{"compound": "IrPdCuAl", "space_group": "#216", "system": "uniaxially strained by +0.5% along [110]", "method": "HSE", "calculated electronic band gap [eV]": 0.0}
{"compound": "ScCu4Au", "space_group": "#216", "method": "GGA-PBEsol", "ν (Hill average)": 0.340, "aggregate compressional wave velocity VP [km s⁻¹]": 4.674, "polycrystalline transverse sound velocity [km s⁻¹]": 2.302, "Debye temperature from elastic wave velocities [K]": 323.2}
{"compound": "HfPt2Se5Te", "space_group": "Cm", "method": "r2SCAN+SOC", "hole effective mass (harmonic mean over directions) [m_e]": 0.765}
{"compound": "SrMgZn2Ga2", "space_group": "#164", "method": "r²SCAN", "density [g/cm³]": 5.131, "⟨dNN⟩ [Å]": 2.720, "unit-cell parameter a [Å]": 4.364, "cell length c [Å]": 7.498, "mean Zn-site bond distance (CN = 7) [Å]": 2.752}